Calculated properties

Formula	Symmetry	Theory	Mean distance between the titanium site and the 4 closest atoms [Å]
ordered Hf₀.₅Ti₀.₅Si₂N₄	Pm	PBEsol	1.906
ZrTiO4	C2	PBEsol	1.812
Ge1 O6 Ti2	C2	PBE	1.820
N2 O1 Si1 Ti1	P2₁	PBE	1.897
N4 Si2 Ti1	Cc	PBE	1.916
Mn2 Mo1 O7 Ti1	Cm	PBEsol	1.848